Simulation summary

Task: estimate the HSE06 result for the (01-12) surface of Sr2YSbO6 in R-3 (ending in O over 2 Sr, from the bulk band edges).
Answer: ionization potential 5.37 eV

Task: estimate the r²SCAN result for a (10-11)-oriented surface of titanium iron nickel antimonide (Ti2FeNiSb2) in R3m, #160 (outermost layer Ni, subsurface Sb, from the bulk band edges).
Answer: ionization potential 4.41 eV

Task: estimate the HSE06 result for the Ca5Ge3O11 (001) surface in P-1, #2 (outermost layer a half layer of Ca, subsurface O, from the bulk band edges).
Answer: ionization potential 4.76 eV

Q: What does r²SCAN give for the pyrite-type S2Zn (100) surface (outermost layer S, subsurface Zn, from the bulk band edges)?
A: The ionization potential is 5.28 eV.

Task: estimate the HSE06 result for the C3H12NNaO8P2 (010) surface in P-1, #2 (outermost layer O, subsurface H, from the bulk band edges).
Answer: ionization potential 7.85 eV

Q: What does HSE06 give for the KMnF4·H2O (10-1) surface in C2/c, #15 (outermost layer H, subsurface HO, from the bulk band edges)?
A: The ionization potential is 7.54 eV.

Task: estimate the r2SCAN+rVV10 result for a (100)-oriented surface of corderoite (Cl2Hg3S2) (outermost layer a half layer of Cl, subsurface a half layer of Hg, a half layer of Cl and Hg, from the bulk band edges).
Answer: ionization potential 7.27 eV

Task: estimate the HSE06 result for the (10-1) surface of Sr3Al2Bi4 in C2/c (ending in AlBi over Sr, from the bulk band edges).
Answer: ionization potential 3.68 eV